Simulation summary

Q: What does PBEsol give for the (11-20) surface plane of K4SeTe (space group R-3m) (5.6 Å film)?
A: The ionization energy is 3.6 eV.

Q: What does LDA give for FeRuZnGe (space group I4/mmm)?
A: The magnetic moment is 0.4 μB per atom.

Task: estimate the HSE06@PBE result for a 2D sheet of Mg2H2O3 (space group P-3m1) (1 layer).
Answer: ionization energy 5.1 eV

Q: What does PBE give for a (100)-oriented film of CsCNS (about 8 Å thick, with Te for the outermost S)?
A: The mean distance to the nearest neighbour is 1.858 Å, the height between the outermost atoms is 8.670 Å and the distance from a replaced site to the nearest atom of the rest of the film is 2.021 Å.

Task: estimate the PET-MAD-S 1.6+D3(BJ) (machine-learned potential) result for In3TeSeS (space group Cm).
Answer: bulk modulus 25 GPa

Q: What does PBE give for TiRuGe (space group P4/nmm)?
A: The density of states within about 0.2 eV of the Fermi level is 0.447 states/eV per atom.

Task: estimate the rev-vdW-DF2 result for Ge2PBr (space group Pmn2_1).
Answer: lattice constant a 3.766 Å, lattice constant b 10.99 Å, lattice constant c 4.520 Å, density 4.546 g/cm³, mean distance to the nearest neighbour 2.501 Å and mean spacing of the layers 10.99 Å

Q: What does PBE give for Pt9GaSn2 (space group P-3m1) (remark: doubtful: it includes the strain energy of another functional's geometry)?
A: The formation energy is -0.4 eV per atom.

Q: What does PBE give for neutral V_{Mn} in MnNiTi2O6 (space group R3) (40-atom cell)?
A: The net spin moment of the cell is 5 μB and the largest spin moment on one atom is 3.581 μB.

Q: What does SevenNet-0 (machine-learned potential) give for the (010) surface of LaAu (space group Cmcm) (17.0 Å film)?
A: The surface energy is 0.4 J/m².

Q: What does r²SCAN give for the (100) surface of MnFeCo (space group I4mm) (4.2 Å film)?
A: The density of states within about 0.2 eV of the Fermi level is 0.827 states/eV per atom, the spin polarisation near the Fermi level is -42.81 % and the largest spin moment on one atom is 3.893 μB.

Q: What does MACE-MPA-0 (machine-learned potential) give for Sn2ZrGeSi4O16 (space group Fmmm)?
A: The formation energy is -2.3 eV per atom.